Calculated properties

According to HSE06 hybrid DFT, RbPaSe3 in Pnma has a computed minimum direct energy gap of 2.29 eV.

At the DFT (PBE) level, D024 HfPt3 in P6_3/mmc shows a crystal density of 19.28 g/cm3, an E_hull (compound itself excluded from the hull) of -140 meV per atom, an atomization energy per atom of 6.83 eV atom⁻¹ and a DOS(EF) of 0.09 per eV per atom.

According to rev-vdW-DF2, CsSrI3 in P4/mmm has a crystal density of 4.27 g/cm3. As measured, CsSrI3 (Cmcm) has a density of 4.25 g/cm³ (single crystal, Eu-doped).

According to r2SCAN+rVV10, Li2Mn2OSe2 in I4/mmm has a computed minimum direct energy gap of 1.79 eV.

According to r2SCAN meta-GGA, Ti4NH3 in Cmmm has a net magnetic moment μ of 0.00 μB/atom.

At the r2SCAN meta-GGA level, TiCo2PtH in P4/mmm shows a computed energy gap of 0.00 eV.

At the DD-RSH-CAM with spin-orbit coupling level, TlInCl2 in P2_1/m shows an offset of the lowest direct gap above the band gap calculated with DD-RSH-CAM of 0.11 eV.

At the DFT (PBE) level, K2Au3Tl in Pmma shows a volume per atom of 29.7 Å³/atom.